Simulation summary

1. MgO (magnesium oxide) (Fm-3m), pair made of an interstitial H atom and a substitutional N impurity at the O site (H_i–N_O), charge -1, spin 1/2, about Cs symmetry, nucleus: Mg with 1 H at 1.85 Å, 1 N at 2.03 Å and 5 O at 2.09 to 2.26 Å, 1.85 Å from the atom with the most spin: HSE (remark: this charge is never the stable one) C_Q(²⁵Mg) -10.0 MHz, η_EFG 0.14, Voronoi atomic spin population ρ 0.000 electrons, net p-electron spin within the atom's projector augmented-wave sphere 0.001 electrons, d-orbital spin population in the atom's PAW sphere 0.002 electrons